Q: What does PBEsol on r2SCAN geometries give for Ge_Ta in a-Ru37Ta37N26 (mean of the per-site values) (remark: not checked against measurements; a learned potential made the glass; only 1 site gave a value; sites were chosen for an easy hop of the host's atom)?
A: The barrier to hop into a neighbouring Ta vacancy is 0.69 eV.

Task: estimate the PBEsol on r2SCAN geometries result for Sb on Ta's site in amorphous Ta75Si25 (mean over sites) (remark: not checked against measurements; a learned potential made the glass; some hops end in hardly any well; only 2 sites gave a value; sites were chosen for an easy hop of the host's atom).
Answer: barrier to hop into a neighbouring Ta vacancy 0.46 eV and activation energy of the vacancy hop relative to Ta's own (barrier difference less binding) -0.23 eV